Li9CaMg3 (C2/m)
functional: r²SCAN
density: 0.96 g/cm³
energy above competing phases: 37 meV/atom
cohesive energy: 1.65 eV/atom
states at Fermi level: 0.51 per eV per atom

Lu₂IrIn (P4/mmm, tetragonal)
functional: r²SCAN
density: 12.48 g/cm³
energy above competing phases: 19 meV/atom
cohesive energy: 5.34 eV/atom
states at Fermi level: 0.51 per eV per atom

Ag₂HgGeSe₄ (Pmn2₁, orthorhombic)
functional: r²SCAN+rVV10
density: 6.43 g/cm³
energy above competing phases: 15 meV/atom
cohesive energy: 2.97 eV/atom

full-Heusler Fe₂NbGa
functional: r²SCAN
density: 8.42 g/cm³
energy above competing phases: 91 meV/atom
cohesive energy: 4.79 eV/atom
states at Fermi level: 0.39 per eV per atom

Mg₈Al (I4/mmm, tetragonal)
functional: r²SCAN+rVV10
density: 1.88 g/cm³
energy above competing phases: 21 meV/atom
cohesive energy: 2.01 eV/atom
states at Fermi level: 0.36 per eV per atom

brucite-type Mn(OH)₂
functional: r²SCAN
density: 3.33 g/cm³
energy above competing phases: 3 meV/atom
cohesive energy: 4.10 eV/atom
experiment: density 3.258 g/cm³ (pyrochroite, 291 K, specific gravity)

palladseite (Pd₁₇Se₁₅), nonmagnetic calculation
functional: r²SCAN
density: 8.13 g/cm³
cohesive energy: 3.74 eV/atom
states at Fermi level: 0.426 per eV per atom
experiment: Pd17Se15 (palladseite, Pm-3m): density 8.3 g/cm³ (synthetic)

Sr₇CaMn₄Fe₄O₂₄ (R3m, rhombohedral)
functional: r²SCAN+U
density: 5.49 g/cm³
energy above competing phases: 27 meV/atom
states at Fermi level: 0.19 per eV per atom

Os₂Si (Pnma, orthorhombic)
functional: r²SCAN
density: 16.96 g/cm³
energy above competing phases: 156 meV/atom
cohesive energy: 7.06 eV/atom
states at Fermi level: 0.58 per eV per atom

Mn2Co3Al (Cmmm)
functional: r²SCAN
density: 7.62 g/cm³
energy above competing phases: 36 meV/atom
cohesive energy: 4.31 eV/atom
states at Fermi level: 0.37 per eV per atom

LaIn₃S₆ (P2₁/m, monoclinic)
functional: r²SCAN
density: 4.96 g/cm³
energy above competing phases: 31 meV/atom
cohesive energy: 4.05 eV/atom
experiment: LaIn3S6 (orthorhombic, Pbam): density 4.1 g/cm³ (directly measured density)

COS (R3m, rhombohedral)
functional: r²SCAN+rVV10
density: 1.64 g/cm³
energy above competing phases: 162 meV/atom
cohesive energy: 5.07 eV/atom

PbSc₃N₂ (P6₃/mmc, hexagonal)
functional: r²SCAN
density: 6.68 g/cm³
energy above competing phases: 0 meV/atom
cohesive energy: 5.70 eV/atom
states at Fermi level: 0.22 per eV per atom

YbCuAl₂ (R3̄m, rhombohedral)
functional: r²SCAN
density: 6.80 g/cm³
energy above competing phases: 8 meV/atom
cohesive energy: 3.70 eV/atom
states at Fermi level: 0.67 per eV per atom

Ca₃GeN₃ (R3̄, rhombohedral)
functional: r²SCAN
density: 3.45 g/cm³
energy above competing phases: -3 meV/atom
cohesive energy: 4.49 eV/atom

Fe3Co3Si2 (R3m)
functional: r²SCAN
density: 7.68 g/cm³
energy above competing phases: -2 meV/atom
cohesive energy: 5.06 eV/atom
states at Fermi level: 0.18 per eV per atom